Calculated properties

near-interface Ge dangling bond (back-bonds to 2 Ge, 1 O) with its Ge replaced by Sb, Al2O3 on Ge(001), 0.8 Å deep in Ge, interface 1, top Al2O3/Ge(001) interface by HSE06 (remark: one site in one model; one charge is only metastable; this method missed its lab check) => ε(-1/-2) − E_VBM, Ge 0.70 eV